PET-MAD-S 1.6 (machine-learned potential) predicts that LiBiTa2N4 [I-4m2] has a formation energy from the elements of -0.40 eV/atom.
PBE gives HfCoB2 [#119] (remark: doubtful: it includes the strain energy of another functional's geometry) a formation energy from the elements of -0.45 eV/atom.
MACE-MPA-0 (machine-learned potential) predicts that Zn4HgS5 [#119] has a formation energy from the elements of -0.67 eV/atom.
r2SCAN+SOC gives SnSi11 [#156] a formation energy from the elements of 0.06 eV/atom.
r²SCAN predicts that Ga3ScO6 [R32] has a formation energy from the elements of -2.48 eV/atom.
r2SCAN+rVV10 predicts that KNa2SbI6 [#83] (remark: doubtful: it includes the strain energy of another functional's geometry) has a formation energy from the elements of -1.10 eV/atom.
PBEsol predicts that InCrV2O8 [#12] has a formation energy from the elements of -2.19 eV/atom.
r²SCAN gives HfTi2VO8 [#6] a formation energy from the elements of -3.22 eV/atom.
PBEsol gives Cd2ZrTiO6 [#146] a formation energy from the elements of -2.36 eV/atom.
PBE+U predicts that Gd4Rh7Sb6 [#229] has a formation energy from the elements of -0.84 eV/atom.
LDA gives Sb2Se2Te [#166] a formation energy from the elements of -0.20 eV/atom.
PBEsol predicts that delafossite PdCoO2 has a formation energy from the elements of -0.95 eV/atom.